At the DFT (LDA) level, Cs2PbSnI6 (Pmc21) (+1.5% biaxial strain in (001), no Poisson relaxation) shows a strain energy per atom of 2.159 meV atom⁻¹ and a mean in-plane normal stress in the tension-positive convention of 0.555 GPa.